HSE06 (partly with r2SCAN force constants) + T-matrix and Boltzmann transport predicts that W on C's site in 4H-SiC (P63mc) (4H polytype, hexagonal (h) C site, neutral, W relaxed off the site, like an interstitial beside a vacancy, 1e20 defects/cm³) (remark: the same calculation in r2SCAN missed its lab check; from a small supercell, whose images affect the defect strongly) has a defect contribution to the mean phonon scattering rate at 2 THz of 4.8 ns⁻¹, a defect contribution to the mean phonon scattering rate at 3 THz of 64 ns⁻¹, a defect contribution to the mean phonon scattering rate at 4 THz of 750 ns⁻¹, a defect contribution to the mean phonon scattering rate at 6 THz of 150 ns⁻¹, a defect contribution to the mean phonon scattering rate at 8 THz of 200 ns⁻¹ and a defect contribution to the mean phonon scattering rate at 12 THz of 180 ns⁻¹.
PBEsol (partly with r2SCAN force constants) + T-matrix and Boltzmann transport gives B on Si's site in zinc-blende GeSi (F-43m) (ordered model, charge -1, no free-carrier scattering, 1e20 defects/cm³) (remark: the same calculation in r2SCAN missed its lab check on dopants that give free carriers; the real, disordered material conducts heat much less well) a defect contribution to the mean phonon scattering rate at 0.5 THz of 0.0014 ns⁻¹, a defect contribution to the mean phonon scattering rate at 1 THz of 0.028 ns⁻¹, a defect contribution to the mean phonon scattering rate at 1.5 THz of 0.20 ns⁻¹, a defect contribution to the mean phonon scattering rate at 2 THz of 1.5 ns⁻¹, a defect contribution to the mean phonon scattering rate at 3 THz of 36 ns⁻¹ and a defect contribution to the mean phonon scattering rate at 4 THz of 53 ns⁻¹.
r2SCAN + T-matrix and Boltzmann transport gives Ti_Zn in ZnO (zinc oxide) (charge state +2, free-carrier scattering neglected, defect concentration 1 × 10²⁰ cm⁻³) (remark: this method missed its lab check on dopants that give free carriers; the defect's scattering is probably a little low; the longest shear waves are probably too slow) a defect contribution to the mean phonon scattering rate at 0.5 THz of 0.037 ns⁻¹ and a defect contribution to the mean phonon scattering rate at 1 THz of 0.34 ns⁻¹.
r2SCAN + T-matrix and Boltzmann transport gives La_B in zinc-blende boron phosphide (charge q = 0, with off-site relaxation of La, n_def = 1×10²⁰ cm⁻³) (remark: this method missed its lab check; rough, as an atom is too loosely held to be harmonic) a defect contribution to the mean phonon scattering rate at 1.5 THz of 12 ns⁻¹, a defect contribution to the mean phonon scattering rate at 2 THz of 49 ns⁻¹, a defect contribution to the mean phonon scattering rate at 3 THz of 330 ns⁻¹, a defect contribution to the mean phonon scattering rate at 4 THz of 34 ns⁻¹, a defect contribution to the mean phonon scattering rate at 6 THz of 110 ns⁻¹ and a defect contribution to the mean phonon scattering rate at 8 THz of 160 ns⁻¹.